Computed values

At the r2SCAN meta-GGA level, MgAg4Zn2Ga2 (No. 12) shows a principal EFG component V_zz at the Mg site of 0.67 ×10²¹ V/m², an electric field gradient asymmetry η at the magnesium nucleus of 0.83, a Mg quadrupolar coupling constant C_Q (absolute value) of 3.22 MHz, a highest NQR transition frequency for Mg of 0.877 MHz, a principal EFG component V_zz at the Zn site of -1.27 ×10²¹ V/m² and an electric field gradient asymmetry η at the zinc nucleus of 0.72. According to r2SCAN meta-GGA, Fe3AuN (No. 221) has a magnetic moment on the iron atom of 2.58 μB, a magnetic moment on the gold atom of 0.08 μB and a magnetic moment on the nitrogen atom of 0.03 μB. At the HSE06 hybrid DFT level, LiTlCuF6 (No. 163) shows a max. abs. magnetic moment per Cu atom (within atomic spheres) of 0.83 μB. At the r²SCAN+rVV10 level, Li2C2N8·2H2O (No. 2) shows a hole eff. mass (a direction) of 10 mₑ. According to r²SCAN+rVV10, La2NiP (No. 63) has a mean Bader basin volume V_Bader of La of 24.5 Å3, a mean Bader basin volume V_Bader of Ni of 23.7 Å3 and a mean Bader basin volume V_Bader of P of 31.5 Å3. At the r2SCAN meta-GGA level, YSc2Zn6 (No. 191) shows a single-crystal elastic constant C11 of 180 GPa, a single-crystal elastic constant C12 of 45.0 GPa, a single-crystal elastic constant C13 of 49.1 GPa, a single-crystal elastic constant C33 of 103 GPa and a single-crystal elastic constant C44 of 48.8 GPa. At the r²SCAN shifted to the HSE06 gap level, LiInZrS4 (No. 74) shows a RI (long-wavelength limit) of 2.57, a high-frequency dielectric constant of 6.60, a refractive index at a wavelength of 589 nm of 2.93, a long-wavelength birefringence of 0.158, an optical anisotropy Δn (589 nm) of 0.387 and an absorption threshold for vertical transitions at α = 1 μm⁻¹ of 2.21 eV. According to r2SCAN meta-GGA, CoNi2AuN (No. 123) has a total magnetic moment per atom of 0.47 μB/atom.